DFT results

[PBEsol] (10-11) CaZn2Bi2 surface in #164, 7.0 Å film: ionization potential (IP) = 4.29 eV
[r²SCAN] (11-20) CuPt-ordered Ga2PAs surface, 5.9 Å film: ionization potential (IP) = 5.44 eV
[HSE06] (0 1 0) Mg2CdZnSe4 surface in #8, 4.2 Å film: ionization potential (IP) = 6.77 eV
[LDA+U] (11-20) LiNbO3-type LiUO3 surface, 10.8 Å film: ionization potential (IP) = 6.33 eV
[r²SCAN] (0 1 0) LiLa2NbO6 surface in #14, 11.5 Å film: ionization potential (IP) = 5.83 eV
[r2SCAN+rVV10] (1 1 0) orthorhombic Cu2CdGeSe4 surface, 10.4 Å film: ionization potential (IP) = 5.00 eV
[PBEsol] (11-20) SrMg2As2 surface in #164, 13.2 Å film: ionization potential (IP) = 4.27 eV
[revTPSS] Sn2TeS6 in #162, free-standing 2D crystal, 4 layers: ionization potential (IP) = 5.97 eV